rev-vdW-DF2//r²SCAN+rVV10 predicts that the reaction Ru(tmm)(CO)2* + H2 → Ru(tmm)(CO)2(H2) (which leaves the surface) on amorphous HfO2 with 6.7 OH per nm², carrying the product of Ru(tmm)(CO)3 → Ru(tmm)(CO)2* + CO (A = 1.19 nm² per cell) (remark: not checked against measurements; one patch of a glass that a learned potential made; the reference surface relaxed to a lower form) has a transition-state energy (relative to the separated reactants) of 0.50 eV, a reaction energy (from the separated reactants to the adsorbed products) of -0.12 eV, a reaction energy (from the separated reactants to the separated products) of 0.43 eV and a desorption energy of the gaseous product of 0.55 eV.

RPBE//r²SCAN+rVV10 gives the reaction Cu(dmap)2 → C10H23CuN2O2* + H* (by C-H scission, with the H going to the surface's N; Cu(dmap)2 = bis(1-dimethylamino-2-propoxo)copper) on TiN(100) (clean surface) (A = 1.78 nm² per cell) (remark: r2SCAN+rVV10 missed its lab check on barriers) a transition-state energy (relative to the separated reactants) of 0.41 eV.

optB88-vdW//r²SCAN+rVV10 predicts that the reaction MoO2Cl2 → MoOCl2* + O* at a full inhibitor layer of butanethiol (bound by BuSH → C4H9S* + ½ H2; 5.0 per nm²), less one molecule per cell, on Mo(110) + (2×1)-O(3-fold hollow) at θ = 1/2 (A = 1.82 nm² per cell) (remark: not checked against measurements; from a constrained structure, not a true saddle; the inhibitors move aside, over an unknown barrier; the reference layer relaxed to a lower form; the top may be a constrained point on the way into the layer) has a transition-state energy (relative to the separated reactants) of 0.04 eV and a shift of the transition-state energy by the inhibitor (inhibited less uninhibited surface, each at its best site) of 1.92 eV.

ωB97M-V//r²SCAN+rVV10 predicts that the reaction O-H* + InMe3 → O-InMe2* + CH4 (InMe3 = trimethylindium) at a full inhibitor layer of aniline (bound by aniline + OH* → C6H6N* + H2O; 4.5 per nm²) on amorphous Al₂O₃ surface with an OH density of 7.2 nm⁻² (A = 1.11 nm² per cell) (remark: not checked against measurements; one patch of a glass that a learned potential made; the slab has a lower form) has a transition-state energy (relative to the separated reactants) of 0.81 eV, an activation barrier (from the adsorbed state) of 1.35 eV, a shift of the transition-state energy by the inhibitor (inhibited less uninhibited surface, each at its best site) of 1.58 eV, a reaction energy (from the separated reactants to the adsorbed products) of -0.11 eV and a reaction energy (from the separated reactants to the separated products) of -1.71 eV.